{"compound": "Cs1 O8 P2 Ta1", "space_group": "No. 12", "system": "(101) surface, top layer O, then O and 2 O, from the bulk band edges", "method": "DFT-r2SCAN", "electron affinity [eV]": 4.0}
{"compound": "Al1 B2", "space_group": "No. 191", "system": "Ga at infinite dilution", "method": "DFT-r2SCAN", "remark": "it replaces Al", "E_sol at the solubility limit [eV]": 1.56, "volume change [Å³ per solute atom]": 2.6}